optB88-vdW//rev-vdW-DF2 gives the reaction cyclo[CCCH2CH2CCCHCH]* → CCH2CH2CCCHCHC* on Ru(0001) (remark: the same calculation in rev-vdW-DF2 missed its lab check) an activation barrier from the adsorbed reactant of 0.61 eV.
optB88-vdW//rev-vdW-DF2 predicts that surface decomposition of COH* to CO* + H* on the Si termination of TiSi$_{2}$(111) in the C54 phase (remark: the same calculation in rev-vdW-DF2 missed its lab check) has an activation barrier from the adsorbed reactant of 0.58 eV.
r2SCAN+rVV10//rev-vdW-DF2 predicts that the reaction CCHCHCHC* → CHCHCHC* + C* on Al-terminated γ-TiAl(110) (remark: the same calculation in rev-vdW-DF2 missed its lab check; the slab's lower magnetic state isn't used) has an activation barrier from the adsorbed reactant of 1.72 eV.
optB88-vdW//rev-vdW-DF2 gives the elementary step Al(CH$_{3}$CH(CH$_{2}$)CH$_{3}$)Cl$_{2}$* → Cl* + Al(CH$_{3}$CH(CH$_{2}$)CH$_{3}$)Cl* on the Al termination of Al$_{3}$Ti(110) (remark: the same calculation in rev-vdW-DF2 missed its lab check; the top lies below the separated reactants or products) an activation barrier from the adsorbed reactant of 0.22 eV and an energy of the transition state relative to the gas-phase reactant of -1.72 eV.
r2SCAN+rVV10//rev-vdW-DF2 gives the elementary step AlH(CH$_{3}$)$_{2}$I* → AlH(CH$_{3}$)I* + CH$_{3}$* on θ-CuAl$_{2}$(001) with Al termination (remark: the same calculation in rev-vdW-DF2 missed its lab check) an activation barrier from the adsorbed reactant of 0.53 eV.
r2SCAN+rVV10//rev-vdW-DF2 gives the elementary step AlCl* → Al* + Cl* on the Al-terminated (100) surface of RuAl (remark: the same calculation in rev-vdW-DF2 missed its lab check) an activation barrier from the adsorbed reactant of 0.33 eV and an energy of the transition state relative to the gas-phase reactant of -1.24 eV.
rev-vdW-DF2 predicts that the reaction CHNC* → CH* + CN* on Mo(111) (remark: this method missed its lab check) has an activation barrier from the adsorbed reactant of 0.66 eV.
rev-vdW-DF2 gives the reaction CH2CH* → C2H2* + H* on Ni-terminated δ-Ni2Si(100) (axes b < a < c) (remark: this method missed its lab check) an activation barrier from the adsorbed reactant of 1.03 eV.